DFT results

Task: estimate the HSE06 result for a Mn atom occupying a Hf lattice site in CdI2-type HfS2 (remark: this charge state isn't settled).
Answer: nearest-neighbor Mn-S distance (charge state +1) 2.38 angstrom, off-centre displacement of the Mn atom at charge +1 0.02 angstrom, nearest-neighbor Mn-S distance (charge state 0) 2.40 angstrom, off-centre displacement of the Mn atom at charge 0 0.01 angstrom, nearest-neighbor Mn-S distance (charge state -1) 2.39 angstrom and off-centre displacement of the Mn atom at charge -1 0.00 angstrom